r²SCAN gives B2 MgTl (Pm-3m) an incompressibility of 41 GPa.

r²SCAN predicts that ScPd2In4 (P4/mmm) has an incompressibility of 94 GPa.

r2SCAN+rVV10 predicts that Li2Tl2GeTe4 (Fmm2) has an incompressibility of 25 GPa.

r²SCAN gives HfRuGa (P-62m) an incompressibility of 191 GPa.

r2SCAN+U+rVV10 gives Ca2Ti3O8 (C2/m) an incompressibility of 144 GPa.

r2SCAN+rVV10 gives cubic CuIr2S4 an incompressibility of 131 GPa.

r2SCAN+rVV10 gives xenotime-type HoAsO4 an incompressibility of 154 GPa.

r²SCAN predicts that ordered TiGe0.5Si1.5 (Pmmn) has an incompressibility of 129 GPa.

r2SCAN+rVV10 gives Rb2GeF6 (P63mc) an incompressibility of 30 GPa.

r2SCAN+U+rVV10 gives Ca2TiWO6 (P21/c) an incompressibility of 191 GPa.

r2SCAN+U predicts that Na2LiMn(CO3)(PO4) (P1) has an incompressibility of 56 GPa.

r2SCAN+U predicts that Mn3O2F4 (P42/mnm) has an incompressibility of 104 GPa.